DFT results

At the PBEsol level, the lutetium germanide Lu5Ge3 (space group P6_3/mcm) (r2SCAN structure) shows a ballistic conductance per unit area across the (0001) plane of 0.230 ×10¹⁵ S/m², a ballistic conductance per unit area across the (10-10) plane of 0.184 ×10¹⁵ S/m², a ballistic conductance per unit area across the (11-20) plane of 0.185 ×10¹⁵ S/m² and a ballistic conductance per unit area across the (10-11) plane of 0.218 ×10¹⁵ S/m². At the HISS + one-dimensional multiphonon theory with HSE06 coupling level, Al on Hf's site in monoclinic HfO2 (space group P21/c) (net spin 1 μB at charge 0 and 0 μB at charge -1) (remark: the same atoms are lower as another defect; the carrier changes its orbital on the way; the host also self-traps holes; from an extrapolated curve; near or past the s-wave limit, so it only shows fast capture; such values missed their lab check badly, and real capture can be far faster) shows a σp(T = 300 K) for direct multiphonon capture of a hole at a defect of charge -1 of 9.7e-13 cm². At the r2SCAN+rVV10 level, the reaction N-H* + HfCp(NMe2)3 → N-Hf(C5H5)(NMe2)2* + HNMe2 (HfCp(NMe2)3 = (cyclopentadienyl)tris(dimethylamido)hafnium) at a full inhibitor layer of hexafluoroacetylacetone (enol) (bound by Hhfac + NH2* → C5HO2F6* + NH3; 1.7 per nm²) on a-Si3N4 slab terminated by NH2 (4.3 nm⁻²) and NH (4.3 nm⁻²) (1.16 nm² cell) (remark: not checked against measurements; its edge-sharing tetrahedra may be unusually reactive; one patch of a glass that a learned potential made; the separated products may be too high; the slab has a lower form) shows an energy of the separated products relative to the separated reactants of 0.78 eV. According to LDA + Kubo-Greenwood on PBEsol geometries, randomly distributed Si_Rh substitutional defects in Rh (rhodium) (space group Fm-3m) (2.9 per 100 lattice sites, atoms at rest, averaged over directions) (remark: not checked against measurements) has a residual resistivity ρ0 of 10.3 μΩ-cm and a ratio of residual resistivity ρ0 to defect content of 3.6 μΩ cm per % of sites. At the DD-r2SCAN level, hydrogen at an interstitial site complexed with a substitutional carbon impurity at the oxygen site in low quartz (silica) (in its lowest form at each charge) (remark: not checked against measurements) shows an acceptor level (0/1-) above Ev of 7.08 eV, a pressure coefficient of ε(0/-1) − EV of 20 meV/GPa and a linear pressure coefficient of E_CBM − ε(0/-1) of 109 meV/GPa. According to HSE06 ΔSCF, a Zn atom (bonded to 5 O at 1.98 to 2.25 Å; 6.8 Å into the amorphous InGaZnO4 from the interface) in a stack of amorphous HfO2 on amorphous InGaZnO4 (remark: atoms' shifts narrowly missed their lab check; one small model of the interface) has a Zn 2p core-level shift with respect to the mean binding energy in the a-InGaZnO4 interior of 0.02 eV. At the LAK on r2SCAN geometries level, an In atom (with a share of the trapped electrons; neighbours O at 2.06, 2.15 and 2.23 Å; nearest metal Ga at 2.57 Å; 3.79 Å from the defect) at interstitial H (charge -1; as a hydroxyl; nearest metals Zn at 2.6 Å, Zn at 2.7 Å, Zn at 2.8 Å, In at 2.9 Å and In at 3.3 Å) in amorphous InGaZnO4 (cooled at 270 K/ps) (remark: such values missed their lab check, which had only other elements; a learned potential made the glass; metals trap two of the electrons, and in HSE06 such forms are almost never as stable as charge +1; includes a lasting rearrangement of the glass) shows a ¹¹⁵In C_Q of -359 MHz and an EFG asymmetry parameter η of 0.32. According to rev-vdW-DF2, removal of the CH3C(CH)C(CH2)CH3 ligand from adsorbed Ru(CH3C(CH)C(CH2)CH3) on Ru(0001) to form Ru* + CH3C(CH)C(CH2)CH3* (remark: this method puts whole depositions too far uphill) has an energy of reaction with all species adsorbed separately of -0.36 eV. At the r²SCAN level, an O atom (neighbours Ga at 1.84 Å (which has 4 O), In at 2.03 Å (5 O), Zn at 2.13 Å (5 O); 2.58 Å from the defect) at interstitial H (charge -1; as H on metal; nearest metals Zn at 1.7 Å, In at 1.8 Å, Ga at 2.8 Å, In at 3.2 Å and Zn at 3.2 Å) in In-Ga-Zn oxide (amorphous, 1:3:2 metal atomic ratio) (remark: such values missed their lab check; a learned potential made the glass; the structure isn't a minimum in HSE06; usually not the lowest form at this charge) shows a ¹⁷O QCC (C_Q) of 2.68 MHz and an EFG asymmetry parameter η of 0.80. According to LDA, anatase-type TiO2 with Ti-site co-doping by 1 In and 1 V per 8 formula units (lowest arrangement found, stress-free, space group Cmm2, the ideal anatase cell's axes a ≤ b) (remark: not checked against measurements; the cell is polar, so this may be a frozen ferroelectric's response; includes local shifts around the defects) has an ionic polarisation using formal charges of 9.1 μC cm⁻². At the r²SCAN level, an O atom (bonded to 3 Ga and 1 Zn; 3.79 Å from the defect) at interstitial H (charge +1; as a hydroxyl; nearest metals Ga at 2.4 Å, Ga at 2.6 Å, Ga at 2.6 Å, Ga at 2.8 Å and Ga at 3.4 Å) in gallium zinc oxide (amorphous, 5 Ga per 1 Zn) (remark: such values missed their lab check; a learned potential made the glass; includes a lasting rearrangement of the glass) shows a ¹⁷O QCC (C_Q) of -3.98 MHz and an EFG asymmetry parameter η of 0.89. According to HSE06, a silicon vacancy complexed with a substitutional fluorine impurity at the carbon site in 4H-silicon carbide (on the hexagonal site of C and the quasi-cubic site of Si, net spin 0 μB at charge -1 and 1 μB at charge -2, in a metastable form at charge -2) has a configuration coordinate displacement ΔQ for the -1/-2 transition of 1.70 amu^½ Å and a largest atomic displacement between the -1 and -2 charge states of 0.34 Å. According to r2SCAN+rVV10, the reaction AsH2C(CH3)3(g) → AsHC(CH3)3* + H* (dissociative adsorption) at neighbouring atoms of two dimers in one row (bare Si and bare Si) on 2×1-reconstructed Si(001), otherwise H-terminated (2.36 nm² cell) has an As-Si bond length of the newly formed bond in the product of 2.39 Å and a H-Si bond length of the newly formed bond in the product of 1.49 Å. According to PBEsol + Landauer transport, interstitial C at the Σ7 (321)[-111] symmetric tilt grain boundary in CsCl-type RuAl (3.0 solute atoms per nm²) (remark: the same calculation in r2SCAN missed its lab check on pure metals' clean boundaries; the functionals differ widely on the added resistance; may not be converged) has an impurity-induced excess boundary resistance (resistance × area) of 0.040 fΩ m², an ASR (area-specific resistance) of 1.11 fΩ m², an average reflection probability R of 60.2 % and a Landauer G/A of 0.5443 ×10¹⁵ S/m². According to optB88-vdW on rev-vdW-DF2 geometries, an ordered monolayer of the thiol C10H5F17S (R-SH → RS* + H*, R = 1H,1H,2H,2H-perfluorodecyl, H* on a surface anion) on unmodified ZrO2(-111) in the monoclinic phase (2.25 molecules per nm², 1 per cell) (remark: not checked against measurements) has a monolayer formation energy per molecule from the uncoated substrate and the vapor (negative values favorable) of -2.49 eV. According to optB88-vdW//rev-vdW-DF2, the reaction Ni(acac)* → Ni* + acac* on Al/Ni-terminated NiAl(110) precovered with 6.4 O per nm² (0.94 nm² cell, acac: acetylacetonate) (remark: the same calculation in rev-vdW-DF2 missed its lab check on clean surfaces' barriers; the saddle has no imaginary mode on a rigid slab; the search may have missed a lower arrangement of the layer) has a reverse activation barrier from the separately adsorbed products of 0.33 eV and a difference in gas-referenced transition-state energy between the covered and clean surfaces (covered − clean) of -0.46 eV. According to r2SCAN+rVV10, one HF molecule in a-Si:H with C_H = 10 at.% (simulation cell: H12Si108) (at one cell's bottleneck, in a ring of 7 Si atoms, centred 1.93 Å from the nearest atom of the undisturbed glass, closest contact H to Si 1.87 Å) (remark: not checked against measurements; a learned potential made the glass; for the intact gas, which may also react with the glass) has an ETS − E_gas for permeation (TS: highest point of the easiest path through the glass, gas: free-gas reference state) of 2.52 eV, an activation energy for diffusion, from the most stable site to the top of the easiest path through the glass of 2.93 eV and a zero-point energy correction to the permeation barrier of -0.03 eV. At the DD-PBE0 level, N occupying the oxygen site in amorphous 5:1:6 In-Ga-Zn oxide (at an O site originally bonded to Ga at 1.82 Å, Zn at 1.85 Å, In at 2.06 Å, Fermi level at the conduction band minimum, against ½N2 and ½O2) (remark: a learned potential made the glass; not checked against measurements, and a related check on crystals missed; one site in one model) shows an energy of formation for charge state +1 of 5.16 eV and an energy of formation for charge state -1 of 3.60 eV. At the r²SCAN level, zinc-blende SiC (3C, F-43m) with 6.25% N substitution on the Si sublattice (3.0×10²¹ dopants/cm³) (periodic array of neutral dopants, at the undoped r2SCAN lattice, site symmetry 3m, no spin-orbit coupling) (remark: not checked against measurements; the valence band edge is ill-defined) shows a theoretical mean energy of the majority-spin N p level in the gap (above the valence band edge) of 1.04 eV, a theoretical bottom of the majority-spin N p level in the gap (above the valence band edge) of 0.77 eV, a theoretical top of the majority-spin N p level in the gap (above the valence band edge) of 1.30 eV, an occupancy of the majority-spin N p level in the band gap of 100 % and a share on N of the majority-spin N p level in the gap of 36 %. At the ωB97X-D3(BJ) level, the gas-phase oxidative addition Ru(C2H5)Cp(CO) + NH3 → RuH(C2H5)(NH2)Cp(CO) shows an entropy of activation at 298 K with respect to the free reactants (singlet channel, 1 bar standard state) of -149.7 J/(mol K) and a ΔZPVE from the separated reactants to the singlet TS of 1.5 kJ mol⁻¹. According to r2SCAN + Landauer transport, the hcp Ru(0001) / L10 TiAl(101) junction (listed from the bottom up, matched at 4:2 surface cells, strained by up to 2.7%, close-packed rows parallel) (remark: this method missed its lab check on sharp joins of pure metals; an idealized interface; may not be converged; its magnetic state is unsure) has an ASR (area-specific resistance) of 1.27 fΩ m², an average reflection probability R for electrons incident from the lower Ru side of 72.2 %, a mean R for electrons entering the interface from the upper TiAl of 45.6 % and a Landauer G/A of 0.4637 ×10¹⁵ S/m². At the r2SCAN+rVV10 level, HF-modified AlN(0001) (4.0 HF adsorbed per nm², top Al initially 75% NH2-capped and 25% NH3-capped) (1.00 nm² cell) (remark: the polar slab has an unscreened field) shows a Q_Bader (mean, before modification) of surface Al that ends up bonded to 1 added F of 2.50 e, a mean net atomic charge (Bader) after modification, surface Al with 1 added F neighbours of 2.53 e, a mean d(Al–N) of intact back bonds, pre-modification, surface Al receiving 1 added F of 1.891 Å and a mean interatomic distance along intact Al–N back bonds in the modified surface, for surface Al binding 1 added F of 1.881 Å. At the r²SCAN level, the 180-degree domain wall lying in (010) in ferroelectric Pca21 Hf0.5Zr0.5O2 (with the tetragonal pattern reversed and the polar layers shifted by half a cell, cations ordered in planes that alternate along c) (remark: not checked against measurements; the cell's two walls differ) shows a domain wall energy of 322.7 mJ/m² and a coherent domain-wall motion barrier per step, with O kept in its cation tetrahedron of 289.5 mJ/m². According to transition-state theory on r2SCAN+rVV10, the reaction MoO2Cl2 → MoO2Cl* + Cl* at a full inhibitor layer of pyrrole (bound by pyrrole → C4H4N* + ½ H2; 4.6 per nm²), less one molecule per cell, on bare molybdenum(110) (1.54 nm² cell, gas at 10 Pa) (remark: not checked against measurements; from a constrained structure, not a true saddle; the inhibitors move aside, over an unknown barrier; with estimated vibrations) has an Arrhenius parameter Ea for the rate constant from the adsorbed state at 400 °C of 2.21 eV, a log10 of the pre-exponential factor for the reaction from the adsorbed state in s⁻¹ at 400 °C of 13.2, a log10 of the forward rate constant from the adsorbed state (s⁻¹) at 400 °C of -3.3, a common logarithm of the rate coefficient for the reverse process (per second) at 400 °C of 12.0 and a base-10 logarithm of the per-site forward rate in s⁻¹ at 400 °C, assuming no reverse reaction of -3.3.